Calculated properties

| compound | symmetry | case | theory | volume [Å³/atom] |
|---|---|---|---|---|
| Pd2RbCs3Te4 | C2 | at 2 gigapascals | DFT-LDA | 32.7 |
| PtRhMo2 | Pmmm | - | DFT-LDA | 14.3 |